DFT results

Calculations on Co on In's site in bixbyite In2O3 [Ia-3] (charge +1, spin 1/2, on the In site with 6 O at a mean 2.18 Å, about S6 symmetry, nucleus: O with 1 Co at 1.94 Å and 3 In at 2.22 to 2.27 Å, 1.94 Å from the atom with the most spin, mean of 6 alike) with HSE yield an isotropic ¹⁷O hyperfine coupling a of -1.96 MHz, an axial ¹⁷O hyperfine coupling b (A∥ = a + 2b) of 10.9 MHz, a quadrupole coupling eQVzz/h of ¹⁷O of -5.81 MHz, a field-gradient asymmetry η of 0.31, a net spin on the atom (in its Voronoi cell) of -0.055 electrons and a net p spin on the atom (in its PAW sphere) of -0.050 electrons.

With rev-vdW-DF2, we obtain for the dissociation of adsorbed CHNH2 into adsorbed CNH2 and H on the Si/Ti-terminated Ti5Si3(0001) surface (remark: not checked against measurements; the program warned about an electronic state) a reaction energy (each species adsorbed separately) of -0.91 eV.